AuCuAl2O4 (P-6m2), at 4 GPa / DFT-HSE06 / theoretical smallest direct gap 2.706 eV